Calculated properties

Formula	Symmetry	Functional	Remark	Heat of formation [eV per atom]
orthorhombic YZr₃	No. 25	rMS-RPBEl	-	0.1
orthorhombic InN₄ScY₂	No. 65	SCAN	doubtful: it includes the strain energy of another functional's geometry	-1.5
cubic perovskite caesium magnesium chloride	-	r²SCAN	-	-2.3
tetragonal AlB₄N₅	No. 119	PBEsol	-	-1.2